DFT results

Task: estimate the HSE06 result for RbKPdTeO5 in Pmmn, No. 59.
Answer: computed band gap 3.44 eV